- Ba3SrMg8 intermetallic (P3m1): r2SCAN meta-GGA (remark: metallic, and in good metals electrons carry most of the heat) bulk modulus divided by modulus of rigidity 1.60, vl 3.86 km s⁻¹, vt 2.26 km s⁻¹, average elastic wave velocity vm 2.50 km s⁻¹, characteristic Debye temperature Θ 231 K, glass limit of κ_lat 0.45 W/(m·K)